Calculated properties

* tetragonal SrCu2Te2 (I4/mmm, tetragonal): PET-MAD-S 1.6 (machine-learned potential) volume 24 Å^3/atom